Calculated properties

Task: estimate the r2SCAN meta-GGA result for LaSb₂O₆ in P-31m.
Answer: states at the Fermi level per eV per atom of its element (La 5d) 0.20, states at the Fermi level per eV per atom of its element (La 4f) 0.092, states at the Fermi level per eV per atom of its element (Sb 5s) 0.42, states at the Fermi level per eV per atom of its element (Sb 5p) 0.008 and states at the Fermi level per eV per atom of its element (O 2p) 0.14

Q: What does r2SCAN+rVV10 give for K2Cr2TiTe6 in C2/m?
A: The states at the Fermi level per eV per atom of its element (Cr 3d) is 0.031, the states at the Fermi level per eV per atom of its element (Ti 3d) is 0.67, the states at the Fermi level per eV per atom of its element (Te 5s) is 0.001 and the states at the Fermi level per eV per atom of its element (Te 5p) is 0.015.

Task: estimate the r2SCAN+rVV10 result for ZrAgSr₂Se₅ in Cmc2₁.
Answer: states at the Fermi level per eV per atom of its element (Ag 4d) 0.39, states at the Fermi level per eV per atom of its element (Sr 4d) 0.053, states at the Fermi level per eV per atom of its element (Zr 4d) 0.19 and states at the Fermi level per eV per atom of its element (Se 4p) 0.53

Q: What does r2SCAN meta-GGA give for TiTaMoGa in P4mm?
A: The states at the Fermi level per eV per atom of its element (Ti 3d) is 0.48, the states at the Fermi level per eV per atom of its element (Ta 5d) is 0.49, the states at the Fermi level per eV per atom of its element (Mo 4d) is 0.17, the states at the Fermi level per eV per atom of its element (Ga 4s) is 0.007 and the states at the Fermi level per eV per atom of its element (Ga 4p) is 0.12.

Task: estimate the r2SCAN meta-GGA result for Cu5Au in Amm2.
Answer: states at the Fermi level per eV per atom of its element (Cu 3d) 0.096 and states at the Fermi level per eV per atom of its element (Au 5d) 0.088

Q: What does r2SCAN meta-GGA give for Pt₂Yb in Fd-3m?
A: The states at the Fermi level per eV per atom of its element (Yb 5d) is 0.44, the states at the Fermi level per eV per atom of its element (Yb 4f) is 1.37 and the states at the Fermi level per eV per atom of its element (Pt 5d) is 0.65.

Task: estimate the r2SCAN meta-GGA result for InIrLa₄ in C2/c.
Answer: states at the Fermi level per eV per atom of its element (La 5d) 0.74, states at the Fermi level per eV per atom of its element (La 4f) 0.079, states at the Fermi level per eV per atom of its element (Ir 5d) 0.19, states at the Fermi level per eV per atom of its element (In 5s) 0.029 and states at the Fermi level per eV per atom of its element (In 5p) 0.40

Task: estimate the r2SCAN meta-GGA result for PdDy₂Ge₆ in Cmce.
Answer: states at the Fermi level per eV per atom of its element (Dy 5d) 0.32, states at the Fermi level per eV per atom of its element (Pd 4d) 0.15, states at the Fermi level per eV per atom of its element (Ge 4s) 0.019 and states at the Fermi level per eV per atom of its element (Ge 4p) 0.11